Task: estimate the r2SCAN meta-GGA result for BaCa8As6 (R-3) (remark: without LO-TO splitting).
Answer: maximum zone-center phonon frequency (no LO-TO splitting) 237 cm^-1

Task: estimate the MACE-MPA-0 (machine-learned potential) result for CaMnS2O8 (C2/m) (cell parameters taken from CaCoS2O8) (remark: without LO-TO splitting).
Answer: maximum zone-center phonon frequency (no LO-TO splitting) 1176 cm^-1

Q: What does DFT (PBEsol) give for AlBN2 (R3m) (remark: without LO-TO splitting)?
A: The maximum zone-center phonon frequency (no LO-TO splitting) is 1024 cm^-1.

Task: estimate the DFT (PBEsol) result for Si2CGe (P3m1) (remark: without LO-TO splitting).
Answer: maximum zone-center phonon frequency (no LO-TO splitting) 757 cm^-1

Task: estimate the r2SCAN meta-GGA result for LiVS3 (Cm) (remark: without LO-TO splitting).
Answer: maximum zone-center phonon frequency (no LO-TO splitting) 555 cm^-1

Q: What does r2SCAN+D3(BJ) give for Cu2TeBr6 (R-3) (+2.4% [1-100] uniaxial strain) (remark: without LO-TO splitting)?
A: The maximum zone-center phonon frequency (no LO-TO splitting) is 208 cm^-1.

Task: estimate the r2SCAN meta-GGA result for CaSc2B2O7 (R32) (at 2 GPa) (remark: without LO-TO splitting).
Answer: maximum zone-center phonon frequency (no LO-TO splitting) 1258 cm^-1

Task: estimate the WC result for KScTe2 (R-3m) (remark: without LO-TO splitting).
Answer: maximum zone-center phonon frequency (no LO-TO splitting) 243 cm^-1

Task: estimate the DFT (PBEsol) result for CuGeP2 (I-42d) (remark: without LO-TO splitting).
Answer: maximum zone-center phonon frequency (no LO-TO splitting) 357 cm^-1

Task: estimate the DFT (PBEsol) result for FeB2 (iron diboride) (Pnma) (pressure: 15 GPa) (remark: without LO-TO splitting).
Answer: maximum zone-center phonon frequency (no LO-TO splitting) 987 cm^-1

Q: What does DFT (PBEsol) give for Sc2NiAs (Amm2) (ε_biax = -2% in the (001) plane) (remark: without LO-TO splitting)?
A: The maximum zone-center phonon frequency (no LO-TO splitting) is 285 cm^-1.

Task: estimate the PET-MAD-S 1.6 (machine-learned potential) result for Pb5HgSe6 (C2/m) (remark: without LO-TO splitting).
Answer: maximum zone-center phonon frequency (no LO-TO splitting) 142 cm^-1

Task: estimate the r2SCAN meta-GGA result for rhombohedral Ba2BiSbO6 (remark: without LO-TO splitting).
Answer: maximum zone-center phonon frequency (no LO-TO splitting) 684 cm^-1

Task: estimate the DFT (PBEsol) result for CoPd3 (P4/mmm) (+2% biaxial strain in the (001) plane, other dimensions held) (remark: without LO-TO splitting).
Answer: maximum zone-center phonon frequency (no LO-TO splitting) 232 cm^-1

Task: estimate the HSE06 hybrid DFT result for SrAg5 (P6/mmm) (remark: without LO-TO splitting).
Answer: maximum zone-center phonon frequency (no LO-TO splitting) 171 cm^-1

Task: estimate the HSE06 hybrid DFT result for TiGaSi (Cmcm) (remark: without LO-TO splitting).
Answer: maximum zone-center phonon frequency (no LO-TO splitting) 401 cm^-1